Simulation summary

1. SiOCN (amorphous, 11 at% H, model formula Si₄₀O₄₀N₁₈C₁₀H₁₄), reaction Si-C + HBr → Si-Br + H-C of one molecule with one Si-C bond, at a single typical bond 1.86 Å long, where the attacked Si has 2 Si–O, 1 Si–N and 1 Si–C bonds and the leaving C has 2 C–H and 2 C–Si bonds, the reacting one at 109°, 110° and 112° to the others: transition-state theory on r2SCAN+rVV10 (remark: not checked against measurements; the glass is a bond-switching model; the highest of 2 saddles; a higher saddle may lie on the way; no tunnelling or back reaction) log10(A/s⁻¹) at 25 °C (ZPE term included in A) 12.7, log₁₀ k (k in s⁻¹, from the reactant complex, 400 °C) -3.0, log₁₀ k_eff (effective rate per bond in s⁻¹, equilibrium with 1 bar gas, 400 °C) -5.5, log10(A/s⁻¹) at 400 °C (ZPE term included in A) 12.3, log₁₀ k (k in s⁻¹, from the reactant complex, 900 °C) 3.4, log₁₀ k_eff (effective rate per bond in s⁻¹, equilibrium with 1 bar gas, 900 °C) -0.7